First-principles data

With r²SCAN+U, we obtain for Li2TlMnCl8 (space group P-1, No. 2) a Mn magnetic moment of 3.81 μ_B.
With r²SCAN, we obtain for Nb2MoCo (space group P4/mmm) a Mo magnetic moment of -0.07 μ_B and a Co magnetic moment of 1.61 μ_B.
With r²SCAN, we obtain for CuAmSe2 (space group P3m1, No. 156) a Cu magnetic moment of -0.11 μ_B and an Am magnetic moment of 6.06 μ_B.
Calculations on Ni3Pd (space group I4/mmm, No. 139) with r²SCAN yield a Pd magnetic moment of 0.30 μ_B.
With r²SCAN, we obtain for CeGdOs2P2O2 (space group P4mm) a Ce magnetic moment of -0.66 μ_B and a Gd magnetic moment of 6.85 μ_B.
Calculations on CrHBr4 (space group C2/c, No. 15) with r²SCAN+U+rVV10 yield a Cr magnetic moment of 2.90 μ_B.
With r²SCAN+rVV10, we obtain for Gd2NBr2 (space group P-3m1) a Gd magnetic moment of 7.02 μ_B and a N magnetic moment of -0.15 μ_B.
Calculations on V4InGeN2 (space group P-6m2, No. 187) with r²SCAN yield an In magnetic moment of -0.05 μ_B and a Ge magnetic moment of 0.05 μ_B.
With r²SCAN+rVV10, we obtain for C8H24Cl6N2Re (space group Fm-3m, No. 225) a Re magnetic moment of 1.83 μ_B and a Cl magnetic moment of 0.05 μ_B.
Calculations on TlAgUSe4 (space group P-1, No. 2) with r²SCAN+rVV10 yield a U magnetic moment of 1.74 μ_B.
Calculations on WMoCr2 (space group P4/mmm, No. 123) with r²SCAN yield a W magnetic moment of -0.21 μ_B, a Mo magnetic moment of -0.27 μ_B and a Cr magnetic moment of 0.43 μ_B.
Calculations on KMnTiCl6 (space group C2/c, No. 15) with r²SCAN+U+rVV10 yield a Mn magnetic moment of 4.48 μ_B and a Ti magnetic moment of 0.85 μ_B.
With r²SCAN+rVV10, we obtain for Ca6RhBi2 (space group P-62m, No. 189) a Rh magnetic moment of -0.21 μ_B and a Bi magnetic moment of 0.04 μ_B.
With r²SCAN+U, we obtain for TlPbNpCl6 (space group P-31c, No. 163) a Np magnetic moment of 3.71 μ_B.
With r²SCAN, we obtain for Cr2NiRh6 (space group C2/m, No. 12) a Cr magnetic moment of 2.69 μ_B and a Ni magnetic moment of -0.81 μ_B.
With r²SCAN, we obtain for Na4NpTa3N8 (space group R-3m, No. 166) a Np magnetic moment of 1.71 μ_B and a Ta magnetic moment of 0.04 μ_B.